Calculated properties

Compound	System	Theory	Remark	Enthalpy of mixing from the two-dimensional end members HfSeTe and HfSTe of the same structure type [meV per atom]
Hf$_4$Se$_3$STe$_4$	sheet	PBEsol	doubtful: it includes the strain energy of another functional's geometry	-0.719